Simulation summary

compound  symmetry  system  theory  remark  result  expt.
ZnIr2Co  P4mm  -  LDA  -  density of states within about 0.2 eV of the Fermi energy 1.001 states/eV per atom; average band velocity magnitude at E_F 3.196 10⁵ m/s; electron spin polarization in an energy window around E_F 4.76 %; largest atomic spin magnetic moment 0.335 Bohr magnetons  -
MgFeSn  P4/nmm  spins up-down-up-down  PBEsol+SOC  -  largest atomic spin magnetic moment 2.089 Bohr magnetons; maximum on-site orbital magnetic moment (absolute value) 0.127 Bohr magnetons; total energy with respect to the ferromagnetically initialised state 79.12 meV per Fe atom  -
Co4NbTi  F-43m  -  MACE-MPA-0 (machine-learned potential)  -  lowest zone-center optical phonon frequency (negative if imaginary) 69.99 cm-1  -
SrTiF6  Fm-3m  -  PET-OMat-S (machine-learned potential)  -  VRH shear modulus G 18.89 GPa; VRH-averaged elastic modulus E 50.27 GPa; C11 128.0 GPa; C12 10.26 GPa; C44 6.61 GPa; isotropic Poisson ratio (VRH) 0.331  -
V2TiZr2N5  R3m  -  PBEsol  -  density of states within about 0.2 eV of the Fermi energy 0.504 states/eV per atom  -
CuAlC4N4  P-43m  -  PBEsol+DMFT  -  largest screened d-shell local moment in the paramagnetic phase 0.000 Bohr magnetons; largest instantaneous d-electron local moment 0.328 Bohr magnetons  -
BiGaNb6  Pm-3  -  PET-MAD-S 1.6 (machine-learned potential)  -  heat of formation -0.14 eV/atom  -
Ca2Se3  P-1  -  PBEsol  -  bulk modulus 46 GPa  -
LaO3  Cmcm  -  MACE-MPA-0 (machine-learned potential)  without LO-TO splitting  maximum zone-center phonon frequency (no LO-TO splitting) 1045 cm-1  -
NiRu2CoLa2  C2/m  -  MACE-MPA-0 (machine-learned potential)  -  lowest zone-center optical phonon frequency (negative if imaginary) 49.42 cm-1  -
K3Ag2AuAs2  C2/m  +2.4% biaxial strain in the (001) plane, other dimensions held  HSEsol  -  calculated band gap 1.64 eV  -
beta-tridymite SiO2  P63/mmc  +1.5% shear strain between [11-20] and [0001]  non-SCC DFTB (tight binding)  -  strain energy E_s 0.541 meV per atom; shear stress τ 0.713 GPa  -
V4BaO6  P4/mmm  -  r²SCAN  -  C33 330.1 GPa; C44 125.5 GPa; isotropic Poisson ratio (VRH) 0.234; v_L (polycrystal) 8.096 km s⁻¹; polycrystalline transverse sound velocity 4.770 km s⁻¹; elastic Debye temperature θ_D 709.0 K  -
AgNCO  Cm  -  r²SCAN  doubtful: it includes the strain energy of another functional's geometry  heat of formation -0.28 eV/atom  -
TiMoV2N4  P-6m2  -  r²SCAN  -  V/N 9.2 Å^3/atom  -
cadmium silicon phosphide  I-42d  -1.6% uniaxial strain along [110]  r²SCAN  -  V/N 21.1 Å^3/atom  -
Ag2AlF5  Immm  -  LDA  doubtful: it includes the strain energy of another functional's geometry  heat of formation -2.38 eV/atom  -
MoLa2MgO6  R-3  -  MS-B86bl  -  net magnetic moment μ 0.20 μB/atom  -
GaZnNiRh  F-43m  +3.6% biaxial strain in the (110) plane  OFR2  -  density of states within about 0.2 eV of the Fermi energy 0.440 states/eV per atom; average band velocity magnitude at E_F 5.020 10⁵ m/s; strain energy E_s 21.39 meV per atom; average in-plane normal stress (+ tensile, − compressive) 7.790 GPa  -
FePt  Pm-3m  -  SCAN  not the ground state  net magnetic moment μ 1.78 μB/atom  FePt (L1_0, P4/mmm): saturation moment per atom 1.7 μB (approximate value, magnetometry)
Ni6TaSi  P4/mmm  -  r²SCAN  -  V/N 11.2 Å^3/atom  -
fluorite-type stannic oxide  Fm-3m  -  rigid-ion Morse (force field)  -  relative energy vs. the Fd-3m polymorph -204.7 meV per atom  -
CdPb4S3Se2  I4/mmm  -  HSE06  -  V/N 27.0 Å^3/atom  -
Pd5CoC2  C2  -  r²SCAN  -  D_calc 10.21 g/cm³; mean distance to the closest neighbouring atom 1.967 Å; unit cell dimension a 8.466 Å; b-axis lattice constant 5.026 Å; lattice constant c 5.653 Å; β angle of the conventional unit cell 123.8 deg  -